First-principles data

TiHfCN (space group P4/mmm), +2% equibiaxial strain in (001), other strain components zero by PBE (remark: without LO-TO splitting) → top zone-centre optical mode 604 cm-1
Sn2HfZrO6 (space group P4/mmm) by SevenNet-l3i5 (machine-learned potential) → formation energy -2.35 eV/atom
CoPt2Si6 (space group Immm) by PBE → formation energy -0.42 eV/atom
bismuth indate (space group R-3) by PBEsol (remark: doubtful) → cell length c 14.77 Å